Calculated properties

| formula | space group | case | functional | result |
|---|---|---|---|---|
| Co<sub>3</sub>Ir<sub>5</sub>Ru<sub>4</sub> | P3m1, No. 156 | Cu incorporated on the Ru sublattice (Cu<sub>Ru</sub>) (site 1 of 4), Cu doping level: 8.33% | DFT-PBEsol | N(E) within ~0.4 eV of E<sub>F</sub> 1.086 states/eV per atom; electron spin polarization in an energy window around E<sub>F</sub> -0.97 %; total spin magnetic moment of the cell 12.38 μ_B; highest spin magnetic moment among all atomic sites 1.423 μ_B |
| NbWSnS6 | - | Se substituting for S (next to 2 Nb and 1 W) in a sheet, 1 in 30 | DFT-HSE06 | N(E) within ~0.4 eV of E<sub>F</sub> 0.221 states/eV per atom |
| Pd<sub>3</sub>IrNb<sub>4</sub>Si<sub>4</sub> | Pm, No. 6 | neutral C at an interstitial site (C<sub>i</sub>), cell size N<sub>atoms</sub> = 24 | DFT-HSE06 | N(E) within ~0.4 eV of E<sub>F</sub> 0.374 states/eV per atom |
| La4Pt3Ni | Pmm2 | neutral Ni interstitial, 32-atom cell | BEEF-vdW | N(E) within ~0.4 eV of E<sub>F</sub> 0.753 states/eV per atom |
| NiRh | I4<sub>1</sub>/amd, No. 141 | neutral Ni vacancy (V<sub>Ni</sub>), cell size N<sub>atoms</sub> = 36 | BEEF-vdW | N(E) within ~0.4 eV of E<sub>F</sub> 1.668 states/eV per atom |
| CuPdHf | P4/nmm, No. 129 | Co incorporated on the Pd sublattice (Co<sub>Pd</sub>), sublattice concentration 1/8 | DFT-r2SCAN | N(E) within ~0.4 eV of E<sub>F</sub> 0.348 states/eV per atom |
| Pd<sub>6</sub>Sr<sub>2</sub>BSi | R-3m, No. 166 | La incorporated on the Sr sublattice (La<sub>Sr</sub>), sublattice concentration 1/8 | DFT-r2SCAN | N(E) within ~0.4 eV of E<sub>F</sub> 0.396 states/eV per atom |
| Al<sub>5</sub>Ru<sub>6</sub>Ta | Cmmm, No. 65 | neutral Ru vacancy (V<sub>Ru</sub>) (next to 6 Al, 6 Ru and 2 Ta), cell size N<sub>atoms</sub> = 36 | DFT-r2SCAN | N(E) within ~0.4 eV of E<sub>F</sub> 0.592 states/eV per atom |
| Ni<sub>4</sub>YSb<sub>2</sub> | P4<sub>2</sub>/mnm, No. 136 | neutral Y vacancy (V<sub>Y</sub>), cell size N<sub>atoms</sub> = 28 | DFT-PBEsol | N(E) within ~0.4 eV of E<sub>F</sub> 0.842 states/eV per atom |
| HfBaP<sub>2</sub> | C2/m, No. 12 | - | DFT-PBEsol | N(E) within ~0.4 eV of E<sub>F</sub> 0.222 states/eV per atom; Hill shear modulus 45.70 GPa; modulus of elasticity (Hill average) 114.7 GPa; VRH Poisson's ratio 0.255; longitudinal acoustic velocity (polycrystalline average) 4.564 km s⁻¹; speed of sound (shear waves, polycrystal) 2.618 km s⁻¹ |
| Mg3Si2 | P4/mbm | - | DFT-PBEsol | N(E) within ~0.4 eV of E<sub>F</sub> 0.288 states/eV per atom |
| NbTi<sub>2</sub>Si<sub>2</sub> | P4/mbm, No. 127 | neutral Si vacancy (V<sub>Si</sub>), cell size N<sub>atoms</sub> = 30 | DFT-r2SCAN | N(E) within ~0.4 eV of E<sub>F</sub> 0.592 states/eV per atom |
| SnZn<sub>8</sub>Mg<sub>3</sub> | P3m1, No. 156 | neutral Sn-on-Mg antisite (Sn<sub>Mg</sub>) (next to 3 Mg, 1 Sn and 12 Zn), cell size N<sub>atoms</sub> = 36 | DFT-r2SCAN | N(E) within ~0.4 eV of E<sub>F</sub> 0.280 states/eV per atom |
| ordered Sn<sub>0.375</sub>Ge<sub>0.5625</sub>Si<sub>0.0625</sub> | Cm, No. 8 | neutral Ge vacancy (V<sub>Ge</sub>) (site 9 of 9), cell size N<sub>atoms</sub> = 32 | TPSS | N(E) within ~0.4 eV of E<sub>F</sub> 0.232 states/eV per atom |
| 1T-NbSe2 | P-3m1 | V substituting for Nb, 1 in 9 | DFT-PBEsol | N(E) within ~0.4 eV of E<sub>F</sub> 0.523 states/eV per atom; electron spin polarization in an energy window around E<sub>F</sub> -1.30 %; highest spin magnetic moment among all atomic sites 1.215 μ_B |
| Sn<sub>2</sub>AuPd<sub>8</sub> | Immm, No. 71 | neutral Pd-on-Sn antisite (Pd<sub>Sn</sub>), cell size N<sub>atoms</sub> = 33 | DFT-r2SCAN | N(E) within ~0.4 eV of E<sub>F</sub> 0.581 states/eV per atom |